orthorhombic BaGeP (space group Pmma, No. 51) by r2SCAN+rVV10 → ε2^inter(0.5 eV) 5.1, ε2^inter(0.75 eV) 6.0, ε2^inter(1 eV) 7.5, ε2^inter(1.25 eV) 7.5, ε2^inter(1.5 eV) 6.2, ε2^inter(2 eV) 7.8